DFT results

At the HSEsol level, InGaPAs(11-20) surface [P3m1, #156] (film 8.1 angstroms in thickness) shows an E_vac − E_VBM of 5.72 eV.